| crystal | symmetry | case | method | remark | result |
|---|---|---|---|---|---|
| MnSrF6(11-20) surface | #166 | 7.1 Å slab | PET-OMat-S (machine-learned potential) | - | E_surf 0.1 J/m^2 |
| inverse perovskite InTi3N | - | silicon-for-titanium substitution (SiTi), 1 of 24 replaced | optPBE-vdW | doubtful: it includes the strain energy of another functional's geometry | substitution energy E_sub 2.8 eV |
| Mg4IrCu2 | R-3m | (0001) surface, 14.1 Å film | LDA | doubtful: it includes the strain energy of another functional's geometry | E_surf 1.0 J/m^2 |
| Mg3LaAl8 | P3 | - | WC | - | average DOS within approximately ±0.4 eV of the Fermi level 0.424 states/eV per atom |
| Ag2MnSnS4 | I-42m | Al substituting for Sn, 1 in 4 | AM05 | doubtful: it includes the strain energy of another functional's geometry | substitution energy E_sub -1.4 eV |
| MnGeSe4 | P2/m | sheet, 1 layer | rVV10 | - | net spin moment 0.4 μB per atom |
| CaNaP | #216 | - | PBEsol | - | ν (Hill average) 0.241; longitudinal wave velocity of the polycrystalline aggregate 5.931 km s⁻¹; aggregate shear-wave velocity V_S 3.464 km s⁻¹; Debye temperature Θ_D from the average sound velocity 390.1 K |
| half-Heusler TaCoSn | F-43m | (110) surface, 6.2 Å film | PET-OMat-S (machine-learned potential) | - | E_surf 2.0 J/m^2 |
| HgZn4S2Te3 | R3m | - | LDA | - | calculated bandgap energy 0.0 eV |
| Ni2AgSn | Ama2 | - | HSE06 | - | calculated bandgap energy 0.0 eV |
| Ru4TaTi3 | #123 | neutral tantalum-site vacancy (VTa), 32 atoms per supercell, pure elements as reference | SCAN+rVV10 | doubtful: it includes the strain energy of another functional's geometry | defect formation energy 2.2 eV |
| MgPdGa | Pnma | - | PET-MAD-S 1.6 (machine-learned potential) | - | E_form -0.6 eV per atom |
| InSb-IV | Cmcm | Zr substituting for In (site 2 of 2), 1 in 12 | HSE06 | - | average DOS within approximately ±0.4 eV of the Fermi level 0.330 states/eV per atom |
| Ag6Au7 | #166 | - | PBEsol | - | E_form 0.1 eV per atom |
| Ni4Ti3 | #148 | lanthanum-for-titanium substitution (LaTi), 1 of 12 replaced | PET-OMat-S (machine-learned potential) | - | substitution energy E_sub 1.3 eV |
| Co2BaB2 | #139 | - | LDA | doubtful: it includes the strain energy of another functional's geometry | E_form -0.3 eV per atom |
| GaIn4Te3Se2 | #166 | - | PBEsol | - | lowest Γ-point phonon frequency excluding acoustic modes (imaginary reported as negative) 35.45 cm⁻¹ |
| BiY2SbO6 | #146 | - | mBJ | - | conduction-band effective mass 0.77 m₀ |
| Zr4N3 | #12 | neutral hydrogen interstitial (H(i)), 42-atom simulation cell | SOGGA11 | - | average DOS within approximately ±0.4 eV of the Fermi level 0.382 states/eV per atom |
| MoTe2 | P-6m2 | sheet, 1 layer | EV93 | - | conduction-band effective mass 0.54 m₀ |
| AlCdCl4 | #2 | 2D sheet, thickness 1 layer | rev-vdW-DF2 | - | valence band maximum below the vacuum level 6.7 eV |
| TiGeO4 | #18 | neutral oxygen-site vacancy (VO) (next to 2 Ge and 1 Ti), 24-atom simulation cell | HSE06 | - | calculated widest DOS gap near the Fermi level E_F 2.671 eV; calculated occupied-unoccupied gap 2.671 eV |
| GaIr3Sc2(10-10) surface | #164 | 3.8 Å slab | r2SCAN | - | E_surf 2.1 J/m^2 |
| AlY3N(110) surface | #63 | 6.8 Å slab | PBEsol | - | E_surf 1.2 J/m^2 |